First-principles data

In the lab, NbN (P-6m2) shows a = 2.95 Å (WC type, Nb-rich limit of homogeneity range). In the lab, NbN (fcc, Fm-3m) shows a density of 8.4 g/cm³ (298 K). Within PBE, WC-type niobium nitride is found to have a calculated density of 8.111 g/cm^3, a nearest-neighbor distance averaged over all atoms of 2.236 Å, a unit cell dimension a of 2.961 Å, a lattice parameter c of 2.882 Å and a d$_{min}$(Nb–any atom) of 2.236 Å. Within PBEsol, MgRh$_2$Al [Fm$\bar{3}$m, cubic] is found to have a calculated density of 7.788 g/cm^3, a nearest-neighbor distance averaged over all atoms of 2.611 Å, a unit cell dimension a of 6.030 Å and a ⟨d⟩ from the Rh site to its 8 NNs of 2.611 Å. Measurements on GeSe (Fm-3m) find a = 5.73 Å (high-temperature cubic B1). Measurements on GeSe (orthorhombic, Pnma) find a density of 5.52 g/cm³. Within PBEsol, cubic germanium selenide is found to have a calculated density of 5.856 g/cm^3, a nearest-neighbor distance averaged over all atoms of 2.780 Å, a unit cell dimension a of 5.561 Å and a ⟨d⟩ from the Se site to its 6 NNs of 2.780 Å. PdIn [Pm$\bar{3}$m, cubic] (ε_[110] = -3%, uniaxial) was studied in PBEsol, where its calculated density equals 10.81 g/cm^3, its nearest-neighbor distance averaged over all atoms equals 2.787 Å, its minimum first-shell coordination distance d$_{min}$ of In equals 2.787 Å, its maximum distance from In to its first-shell neighbors equals 2.826 Å and its mean ε$_{trans}$ equals 1.306 %. Within r2SCAN, wurtzite SiGe [P6$_3$mc, hexagonal] is found to have a calculated density of 3.929 g/cm^3, a nearest-neighbor distance averaged over all atoms of 2.396 Å, a unit cell dimension a of 3.903 Å, a lattice parameter c of 6.451 Å and a d$_{min}$(Si–any atom) of 2.396 Å. Within PBE, AlB$_2$P$_3$ [P3m1, trigonal] is found to have a calculated density of 2.693 g/cm^3, a nearest-neighbor distance averaged over all atoms of 2.034 Å, a unit cell dimension a of 3.414 Å, a lattice parameter c of 8.646 Å and a ⟨d⟩ from the Al site to its 4 NNs of 2.278 Å. Within PBEsol, YAlN$_2$ [R$\bar{3}$m, rhombohedral] is found to have a calculated density of 5.294 g/cm^3, a nearest-neighbor distance averaged over all atoms of 2.201 Å, a unit cell dimension a of 3.194 Å, a lattice parameter c of 15.32 Å and a ⟨d⟩ from the Al site to its 6 NNs of 2.154 Å. TlNa$_2$ [P6/mmm, hexagonal] was studied in PBEsol, where its calculated density equals 5.022 g/cm^3, its nearest-neighbor distance averaged over all atoms equals 3.170 Å, its unit cell dimension a equals 5.465 Å, its lattice parameter c equals 3.201 Å and its ⟨d⟩ from the Na site to its 11 NNs equals 3.372 Å.